Simulation summary

[PET-OMAD-S (machine-learned potential)] Re2ScTa3 (Imm2): energy of formation = -0.13 eV/atom
[r²SCAN+D4] Sb2Se2Te (R3m) (remark: doubtful: it includes the strain energy of another functional's geometry): energy of formation = -0.23 eV/atom
[r2SCAN meta-GGA] 2H-tin(IV) sulfide (remark: doubtful: it includes the strain energy of another functional's geometry): energy of formation = -0.49 eV/atom; vs experimental value: formation enthalpy = -36.7 kcal/mol (berndtite)
[SevenNet-0 (machine-learned potential)] Ag2AsKO4 (I-42m): energy of formation = -1.05 eV/atom
[GGA-PBEsol] C3GeSi3Sn (Cm): energy of formation = 0.36 eV/atom
[r2SCAN meta-GGA] GeO6Sc2Zn (R3): energy of formation = -2.77 eV/atom
[GGA-PBE] ordered Mg0.5Zn0.5Se (R3m) (remark: doubtful: it includes the strain energy of another functional's geometry): energy of formation = -0.97 eV/atom
[PBEsol+D3(BJ)] NaBiS2 (sodium bismuth sulfide) (I41/amd) (remark: doubtful: it includes the strain energy of another functional's geometry): energy of formation = -0.89 eV/atom
[PET-MAD-S 1.6 (machine-learned potential)] AsClMgZn (P3m1), free-standing 2D crystal, 1-layer (remark: doubtful: it includes the strain energy of another functional's geometry): energy of formation = -0.87 eV/atom
[r²SCAN+D4] wurtzite zinc(II) selenide (P63mc) (remark: doubtful: it includes the strain energy of another functional's geometry): energy of formation = -0.84 eV/atom; vs experimental value: ZnSe (F-43m): formation enthalpy = -163 kJ/mol (298 K)
[GGA-PBE] 1T-titanium diselenide (remark: doubtful: it includes the strain energy of another functional's geometry): energy of formation = -1.10 eV/atom
[SCAN] N6NbTa4V (P3): energy of formation = -1.29 eV/atom